DFT results

Pb2O3 (space group P21/c) by the study of doping limits (r2SCAN+rVV10, against HSE06's band edges) → n-type doping limit below the conduction-band bottom 0.19 eV, p-type doping limit above the valence-band top 0.28 eV
tetragonal Hf2Pb (space group I4/mmm), ISPIN = 1 by r2SCAN+rVV10 → density 13.78 g/cm³, cohesive energy 5.58 eV/atom, states at Fermi level 0.802 per eV per atom
orthorhombic CrMn2AlB4(111) surface (space group Pmmm) by DFT (r2SCAN) → work function 4.83 eV
hexagonal LuZn3N3 (space group P63/mmc) by a fit to the RPA's screening (on r2SCAN's bands) → inverse range of the screening 1.42 Å⁻¹
hexagonal LiAcBi (space group P-6m2) by r2SCAN+rVV10 → bulk modulus 47 GPa
tetragonal ordered MgSe0.5S0.5 (space group P-4m2), nitrogen at an interstitial site by r2SCAN, against HSE06's band edges → defect's donor level, below the conduction-band bottom 2.74 eV, defect's acceptor level, above the valence-band top 2.19 eV, defect's deepest level, from the nearer band edge 1.64 eV
Ba3Si4P6 (space group P21/m) by DD-RSH-CAM with spin-orbit coupling → computed band gap 1.13 eV
orthorhombic PbSc2S4 (space group Pnma) by hybrid DFT (HSE06) → computed least direct gap 2.59 eV, computed band gap with spin-orbit coupling 2.19 eV